DFT results

We ran PET-OMAD-S (machine-learned potential) on SrCaAu2P2 (P-3m1) and found that its shear modulus (Hill average) is 39.92 GPa, its Young's modulus (Hill average) is 100.7 GPa, its elastic constant C11 is 162.7 GPa, its elastic constant C12 is 61.79 GPa, its elastic constant C13 is 37.68 GPa and its elastic constant C33 is 81.43 GPa.